Within LAK on r²SCAN geometries, a Ga atom (bonded to 4 O; 2.37 Å from the defect) at interstitial H (charge -1; as a hydroxyl; nearest metals Ga at 2.4 Å, Zn at 2.7 Å, In at 2.7 Å, In at 2.9 Å and Ga at 2.9 Å) in InGaZnO4 (amorphous, low density, 4.75 g/cm³) (remark: such values missed their lab check; a learned potential made the glass; it may ionize in a larger cell; metals trap two of the electrons, and in HSE06 such forms are almost never as stable as charge +1) is found to have a gallium-71 quadrupolar coupling C_Q of -13.4 MHz.